DFT results

BaSr3Zr2O8 [Amm2]
functional: r2SCAN meta-GGA
⟨d<sub>NN</sub>⟩ for Ba: 2.469 angstrom